Calculated properties

* strontium iron niobium oxide (Sr2FeNbO6) in Fm-3m: r²SCAN (remark: not the ground state) lattice constant a 7.953 Å
* NbSn3S7Se in P3m1, In at the Sn position (InSn) (site 3 of 3), 1/9 substitution: r2SCAN+D3(BJ) lattice constant a 3.606 Å, lattice constant c 23.90 Å, mean distance from the doped site to its 6 nearest neighbours 2.601 Å, change in volume per atom -0.585 %
* Fe-Pt compound FePt3 in P4/mmm, Sn at the Fe position (SnFe), 1/8 substitution: r²SCAN lattice constant a 3.915 Å, lattice constant c 3.879 Å, mean distance from the doped site to its 12 nearest neighbours 2.810 Å, change in volume per atom 1.459 %
* hafnium tantalum titanium oxide (HfTa2TiO8) in Cm, F at the O position (FO) (site 4 of 8), 1/24 substitution: r²SCAN lattice constant a 10.69 Å, lattice constant b 3.890 Å, lattice constant c 8.047 Å, mean distance from the doped site to its 3 nearest neighbours 2.181 Å, change in volume per atom 0.286 %
* NbWAlC in P-3m1: r²SCAN lattice constant a 3.058 Å, lattice constant c 13.68 Å
* Mg2Al4Ti2SO11 in P1, two dopants in close proximity: HSE06 lattice constant a 7.188 Å, lattice constant b 7.514 Å, lattice constant c 7.428 Å, shortest distance between the two S atoms 2.845 Å
* barium tin oxide (BaSn3O4) in P-62c, Bi at the Sn position (BiSn), 1/12 substitution: r²SCAN lattice constant a 7.722 Å, lattice constant c 6.043 Å, mean distance from the doped site to its 3 nearest neighbours 2.262 Å, change in volume per atom 0.046 %
* Nb5Ge3 in Fmmm, Ir substituting for Ge (10-fold site), 1 in 12: r²SCAN lattice constant a 9.469 Å, lattice constant b 9.480 Å, lattice constant c 12.00 Å, mean distance from the doped site to its 10 nearest neighbours 2.802 Å, change in volume per atom 0.209 %
* Zr-Rh compound Zr8Rh in I4/mmm: r²SCAN lattice constant a 10.85 Å, lattice constant c 3.304 Å, density 7.111 g/cm³, mean distance to the nearest neighbour 2.966 Å, mean distance from Zr to its 14 nearest neighbours 3.257 Å
* zirconium bismuth antimonide (Zr6BiSb) in Pm-3: r²SCAN lattice constant a 5.651 Å
* Ag2CdGeS4 in Pna2_1, Ga at the Cd position (GaCd), 1/4 substitution: r²SCAN lattice constant a 13.61 Å, lattice constant b 8.075 Å, lattice constant c 6.662 Å, mean distance from the doped site to its 4 nearest neighbours 2.309 Å, change in volume per atom -0.761 %
* AcCdPO in P4/nmm: r²SCAN lattice constant a 4.266 Å, lattice constant c 9.364 Å, density 7.529 g/cm³, mean distance to the nearest neighbour 2.588 Å, mean distance from P to its 4 nearest neighbours 2.698 Å
* Mo-Pt compound MoPt4 in I4/m: r²SCAN lattice constant a 6.237 Å, lattice constant c 3.905 Å, density 19.16 g/cm³, mean distance to the nearest neighbour 2.743 Å, shortest distance between two atoms 2.739 Å
* lead cadmium selenide (PbCdSe2) in P6_3mc, Sn at the Pb position (SnPb), 1/8 substitution: r²SCAN lattice constant a 4.239 Å, lattice constant c 15.70 Å, mean distance from the doped site to its 3 nearest neighbours 2.770 Å, change in volume per atom -0.255 %
* Hf4Ta11NbC12 in R3m: r²SCAN lattice constant a 6.322 Å, lattice constant c 30.79 Å
* titanium tin selenide (TiSnSe4) in P-3m1, Ga at the Sn position (GaSn), 1/8 substitution: r2SCAN+D3(BJ) lattice constant a 3.680 Å, lattice constant c 24.37 Å, mean distance from the doped site to its 6 nearest neighbours 2.596 Å, change in volume per atom -1.562 %